Simulation summary

Formula & Case & Theory & Remark & Result \\
\hline
indium phosphide (InP) & Cu_i, charge state +1 & HSE06 hybrid DFT & rough, as it relaxed to another structure than r2SCAN's; that move may be an artifact of one k-point & shortest Cu–P interatomic distance 2.52 Å; Cu–P stretching force constant for the nearest P atom 0.8 eV/Å²; interatomic distance r between Cu and its 2nd–4th closest P atoms 2.54 Å; radial force constant k_r between Cu and each of the 2nd to 4th closest neighbouring P atoms 0.7 eV/Å²; nearest-neighbor Cu–In distance (3 In atoms) 3.03 Å; k_stretch(Cu–In) for the 3 nearest In atoms 0.9 eV/Å² \\
gallium phosphide (GaP) & Cu_Ga, charge state -2 & DFT (PBEsol) & - & nearest-neighbor Cu–P distance (4 P atoms) 2.25 Å; k_stretch(Cu–P) for the 4 nearest P atoms 4.8 eV/Å² \\